At the r²SCAN level, an interstitial Ni atom (Ni_i) in Nb2 O3 (C2/c) shows a change in total magnetic moment of the cell on adding one Ni atom of 0.00 Bohr magnetons.